First-principles data

When C₆H₆* dissociation to cyclo[CCHCHCHCHCH]* and H* over Mo(321) is calculated with optB88-vdW//rev-vdW-DF2 (remark: not checked against measurements), the reaction energy with each species adsorbed separately is -0.13 eV.

We ran ωB97M-V//ωB97X-D3(BJ) on the gas-phase dissociation Ga(NHMe)⁺ → Ga⁺ + NHMe (remark: not checked against measurements) and found that its 0 K dissociation energy is 1.42 eV.